{"compound": "α-cristobalite SiO2(101) with 4.9 single silanols per nm²", "system": "band of the C-C stretch of CH2 bonded to two C (mixed with the rock of CH2 bonded to two C; the 2nd highest in wavenumber of 4 such; one mode per cell) at the reacting site after the step O-H* + Ir(EtCp)(cod) → O-Ir(cod)* + EtCpH (cod = 1,5-cyclooctadiene), 1.6 nm² cell", "method": "DFT-PBEsol", "remark": "not checked against measurements; another conformer than in r2SCAN+rVV10; the product may have lower forms", "absolute IR intensity A per cell (E-field perpendicular to the surface) [km/mol]": 16}